DFT results

When VPtPdCu in F-43m is calculated with r2SCAN, the volume is 13.8 Å^3/atom.
We ran HSE06 on Zn2HfGeO6 in R3, No. 146 and found that its computed Eg (direct) is 4.466 eV.
When Sr2La2CuW2O12 in R-3m, No. 166 is calculated with PBEsol, the volume is 12.4 Å^3/atom.
When Ti5Co in Cmmm, No. 65 is calculated with r2SCAN, the θD from elastic constants is 435.6 K.